Simulation summary

DFT (LDA) predicts that quartz (silicon dioxide) (P3$_2$21, no. 154) ((0001)-plane biaxial strain: +1%) has an electron effective mass m* of 0.50 m_0. Experiment gives SiO2 (amorphous) an electron mass of 0.5 m_e (film, tunnelling effective mass, thermally grown thin oxide, Fowler-Nordheim tunnelling).
GLLB-SC predicts that a sheet of Sn3SO6 has an electron effective mass m* of 0.53 m_0.
DFT (LDA) gives trigonal GeBi$_3$SbTe$_7$ (P3m1, no. 156) (remark: doubtful: the gap is so narrow that the bands may be inverted) an electron effective mass m* of 0.09 m_0.
DFT (LDA) predicts that rhombohedral YSc$_3$B$_4$O$_{12}$ (R32, no. 155) (remark: doubtful) has an electron effective mass m* of 5.41 m_0.
DFT-PBEsol gives rhombohedral ScInGa$_2$O$_6$ (R3, no. 146) an electron effective mass m* of 0.30 m_0.
DFT-PBE predicts that monoclinic niobium oxide phosphate (Cc, no. 9) (cell parameters taken from NbSbO$_5$) has an electron effective mass m* of 0.76 m_0.
DFT-PBEsol predicts that trigonal Ga$_2$AlN$_3$ (P3m1, no. 156) has an electron effective mass m* of 0.20 m_0.
GLLB-SC gives t-zirconium oxide (strained +3.38% in shear between [110] and [001]) an electron effective mass m* of 1.04 m_0.
revTPSS gives Li2BiNbO6 (Fm-3m) (on the lattice of Li2TaNbO6) an electron effective mass m* of 0.28 m_0.
GFN1-xTB (tight binding) gives SnSi6C7 (R3m) (-2.25% uniaxial strain along [0001], other dimensions held) an electron effective mass m* of 0.60 m_0.
DFT-PBE predicts that Li3Bi (P63/mmc) (-1.6% uniaxial strain along [0001]) has an electron effective mass m* of 0.28 m_0.
DFT-PBE predicts that H-LaBO3 (P21/m) (-2% uniaxial strain along [001]) has an electron effective mass m* of 2.79 m_0.
DFT-PBE predicts that monoclinic CuGaSSe (Cc, no. 9) has an electron effective mass m* of 0.07 m_0.
r²SCAN+rVV10 gives monoclinic lead diselenite (P2$_1$/c, no. 14) (-1.5% axial strain along [010] at fixed cross-section) an electron effective mass m* of 1.63 m_0.
DFT-PBEsol predicts that Al2TaNbS8 (C2) (+3% biaxial strain in the (001) plane, other dimensions held) has an electron effective mass m* of 0.70 m_0.
DFT-r2SCAN predicts that rhombohedral LiAuBr$_2$ (R-3m, no. 166) has an electron effective mass m* of 0.28 m_0.